DFT results

Compound; Symmetry; Functional; Remark; Mixing energy relative to Y8C3N and Lu8C3N in the R-3m structure [meV/atom]
Y4Lu4C3N; #12; BEEF-vdW; doubtful: it includes the strain energy of another functional's geometry; -0.723
YLu7C3N; #8; HSE12s; doubtful: it includes the strain energy of another functional's geometry; 0.433